Calculated properties

NiNbP2(11-20) surface (space group P63/mmc, hexagonal), thickness t = 8.4 Å by HSE06 (remark: doubtful: it includes the strain energy of another functional's geometry) → surface energy 2.03 J/m²
VIrCuGa(110) surface (space group F-43m, cubic), thickness t = 6.3 Å by r2SCAN (remark: doubtful: the cells may be in different spin or electronic states, so their differences needn't come from the stated change) → surface energy 1.89 J/m²
Co2PdNi6(001) surface (space group C2/m, monoclinic), thickness t = 7.1 Å by SevenNet-l3i5 (machine-learned potential) → surface energy 2.88 J/m²
ZrTiSi(001) surface (space group I4/mmm, tetragonal), thickness t = 7.3 Å by HSE06 (remark: doubtful: it includes the strain energy of another functional's geometry) → surface energy 1.84 J/m²
Mn4CuO8(100) surface (space group C2/m, monoclinic), thickness t = 11.3 Å by r2SCAN (remark: doubtful: it includes the strain energy of another functional's geometry) → surface energy 0.93 J/m²
CsAuSe3 (space group C2/c), (001) surface, 3.5 Å film by BLYP (remark: doubtful: it includes the strain energy of another functional's geometry) → surface energy 0.07 J/m²
TbIr2B2(100) surface (space group Fddd, orthorhombic), thickness t = 8.7 Å by PBEsol → surface energy 2.06 J/m²
HfZr2Cu(110) surface (space group P4/mmm, tetragonal), thickness t = 8.9 Å by r2SCAN → surface energy 1.78 J/m²
Mn2PAs (space group Pmn21), (100) surface, 9.7 Å film by LDA (remark: doubtful: it includes the strain energy of another functional's geometry) → surface energy 2.03 J/m²
Ag5Cu(010) surface (space group Amm2, orthorhombic), thickness t = 7.0 Å by HSE12 (remark: doubtful: it includes the strain energy of another functional's geometry) → surface energy 0.94 J/m²
CaO2(010) surface (space group Pna21, orthorhombic), thickness t = 7.2 Å by PET-OMat-S (machine-learned potential) → surface energy 1.15 J/m²
Cu2GeS3(100) surface (space group Cmc21, orthorhombic), thickness t = 11.0 Å by r2SCAN+rVV10 → surface energy 0.45 J/m²